DFT results

HSE06 (partly with r2SCAN force constants) + T-matrix and Boltzmann transport gives the point defect Pt_C in 3C-SiC (F4̄3m, cubic) (N_defect = 1E+20 cm-3, zero defect charge) (remark: the same calculation in r2SCAN missed its lab check; from a small supercell, whose images affect the defect strongly) a mean phonon-defect scattering rate from the mass change alone (2 THz) of 4.7 ns⁻¹, a mean phonon-defect scattering rate from the mass change alone (3 THz) of 65 ns⁻¹, a mean phonon-defect scattering rate from the mass change alone (4 THz) of 840 ns⁻¹, a mean phonon-defect scattering rate from the mass change alone (6 THz) of 130 ns⁻¹, a mean phonon-defect scattering rate from the mass change alone (8 THz) of 66 ns⁻¹ and a mean phonon-defect scattering rate from the mass change alone (12 THz) of 78 ns⁻¹.